Calculated properties

r2SCAN+rVV10 run on α-cristobalite SiO2(101) with 4.9 single silanols per nm², reaction O-SiMe2(NMe2)* + HCOOH → O-SiMe2(O2CH)* + HNMe2 (co-reactant's ligand exchange; following O-H* + SiMe2(NMe2)2 → O-SiMe2(NMe2)* + HNMe2; the grafted Si is bonded to one O of the surface), 1.63 nm² cell (remark: the saddle may be that of another motion) finished: ΔZPE‡ (transition state minus adsorbed state) = 0.05 eV, ZPE correction to the apparent activation barrier, measured from the separated reactants = 0.05 eV